Calculated properties

When positive charge carriers (holes) in BaSr₂S₃ [#164] is calculated with HSE06 + spin-orbit coupling, the highest power factor over relaxation time (600 K) is 37 ×10¹⁰ W/(m K² s) and the highest power factor over relaxation time (900 K) is 61 ×10¹⁰ W/(m K² s).

We ran DD-RSH-CAM on an antimony vacancy in Al₂SbAs [#115] (remark: further charges may be stable) and found that its transition level above valence band (+1/-1) is 0.58 eV and its transition level below conduction band (+1/-1) is 0.85 eV.